Simulation summary

O-site N dopant in a-InGaZnO₄, at an O site originally bonded to Ga at 1.93 Å, Zn at 1.95 Å, Ga at 1.97 Å, Fermi level at the conduction band minimum, against ½N2 and ½O2 | r²SCAN (remark: a learned potential made the glass; not checked against measurements, and a related check on crystals missed; one site in one model; includes a lasting rearrangement of the glass) | defect formation energy, q = +1 5.24 eV
gas-phase dissociation Mo(allyl)(CO) → Mo(allyl) + CO | CCSD(T)//ωB97X-D3(BJ) (remark: not checked against measurements; some of this molecule's thresholds have a large triples correction; a ground state's spin is unsure) | bond cleavage energy at 0 K 1.61 eV
surface vacancy on fcc Al(210), non-reconstructed surface | r²SCAN (remark: this method missed its lab check on pure metals' adatoms; this ideal face wouldn't be stable in equilibrium) | migration barrier along [001] 0.64 eV | activation energy for migration across [001] 0.73 eV
S/Mo(100) with 1.3 S atoms nm⁻² adsorbed on the originally clean surface, removal of one surface atom as Mo(g), surface unit cell of 0.79 nm² | rev-vdW-DF2//r²SCAN+rVV10 (remark: not checked against measurements; a rebuilt layer, which a real surface needn't reach; an upper bound; r2SCAN+rVV10's magnetism here may be an artefact) | minimum removal energy over the sites sampled, any ligands coming from the surface 7.10 eV
one H₂ molecule on a suspended pristine bilayer of hexagonal SiO₂, at the transition state for permeation | r²SCAN+rVV10 | average in-plane displacement of the opening's nearest atoms away from the guest 0.01 Å | largest sheet-atom displacement 0.05 Å | sheet deformation energy 0.01 eV | M_tot (spin) 0.00 Bohr magnetons
bare Ag(111), ordered monolayer of the thiol C12H26S (R-SH → RS* + ½ H2, R = dodecyl), 5.56 molecules per nm², 2 per cell | rev-vdW-DF2 (remark: not checked against measurements) | φ (uncoated substrate) 4.77 eV
oxygen vacancy near the interface between Al₂O₃ and As-terminated In₀.₅Ga₀.₅As(001), 1.8 Å into the amorphous Al2O3 from interface 1, the upper As-terminated (001) face of In0.5Ga0.5As against Al2O3, total charge +1, reaction: H in the O vacancy → the vacancy + H on a nearby anion | HSE06 (remark: one path at one site in one model; an end point may not be fully relaxed; may include a change elsewhere in the stack; more than one step, with one saddle converged; not checked against measurements) | Ea (forward) 1.28 eV
Ge–Si oxidation by HO₂⁻(aq) in SiGe modeled as the GeH₂(SiH₃)-SiH₃ cluster, no additional explicit water molecules, 1 M etchant, stepwise oxidation | DLPNO-CCSD(T)/CBS//B3LYP-D4 plus ωB97M-V/SMD solvation (remark: this method missed its lab check; with so few waters the separated reactants lie too high, so the etchant seems too reactive) | free energy of the pre-reaction complex with respect to the isolated reactants at 25 °C 25.0 kJ mol⁻¹ | free energy of the Si–O bond-forming transition state TS1 relative to the isolated reactants at 25 °C 29.8 kJ mol⁻¹ | free energy of the intermediate before bond cleavage with respect to the isolated reactants at 25 °C -20.2 kJ mol⁻¹ | Gibbs energy of the second transition state relative to the separated reactants (Ge-O forms, Ge-Si breaks and O-O breaks, 25 °C) 1.3 kJ/mol | Gibbs free energy of the product complex relative to the separated reactants at 25 °C -432.7 kJ mol⁻¹
Si vacancy near the interface of pseudomorphic Si₀.₇₅Ge₀.₂₅ on Si(001), interface 1, 4.8 Å into Si₀.₇₅Ge₀.₂₅, 4×Si coordination | HSE06 (remark: one site in one model; the defect moves or rebonds away from this site) | net spin magnetic moment in charge state +1 1 Bohr magnetons | d_min(Si–Si) across the vacancy, q = +1 2.35 Å | max. Hirshfeld spin per atom (Si, q = +1) 0.40 Bohr magnetons
reaction Ni(CH2CHCH)(Cp)* → Ni(Cp)* + CH2CHCH* on Ni(111) | harmonic transition-state theory on r²SCAN+rVV10//rev-vdW-DF2 (remark: the same calculation in rev-vdW-DF2 missed its lab check on barriers) | 200 °C forward rate constant, log10(k/s⁻¹) 11.0 | 300 °C forward rate constant, log10(k/s⁻¹) 11.3 | 400 °C forward rate constant, log10(k/s⁻¹) 11.6 | log10 kb (s⁻¹ per site, unit coverages) at 300 °C 12.3
amorphous GaZnO_x (Ga/Zn = 1/2), Ga atom (bonded to 4 O; 3.51 Å from the defect) at interstitial H (charge -1; as H on metal; nearest metals Zn at 1.6 Å, Zn at 1.7 Å, Zn at 2.9 Å, Ga at 3.0 Å and Zn at 3.2 Å) | r²SCAN (remark: not checked against measurements; a learned potential made the glass; usually not the lowest form at this charge; without the cell's charged background, about 0.2 eV higher per unit of positive charge; with the core hole its sign may differ) | Ga 1s XPS binding energy shift (initial-state approximation) referenced to the mean of all Ga sites in the defect-free film 0.23 eV | Ga 1s binding energy shift in the initial-state approximation, relative to the same atom without the defect 0.20 eV
aqueous cleavage of the Si-O bond of SiF3-OSO2OH (a cluster model of SiO2 in sulfuric acid) by H3PO4, associative pathway, 3 additional explicit waters, etchant concentration 1 mol/L | PBE0-D3(BJ)/SMD//B3LYP-D4 (remark: this method missed its lab check) | free energy of the pre-reaction complex with respect to the isolated reactants at 25 °C -47.9 kJ mol⁻¹ | free energy of the Si–O bond-forming transition state TS1 relative to the isolated reactants at 25 °C -34.7 kJ mol⁻¹ | relative Gibbs energy of intermediate 1 (adduct, 25 °C, separated reactants = 0) -61.5 kJ mol⁻¹ | ΔG‡(TS2) with respect to the separated reactants for Si–O bond formation at 25 °C -42.2 kJ mol⁻¹ | ΔG(separated reactants → adduct Int2) at 25 °C -65.4 kJ mol⁻¹ | ΔG(TS3, Si–O cleavage + H transfer) vs. separated reactants at 25 °C -28.8 kJ mol⁻¹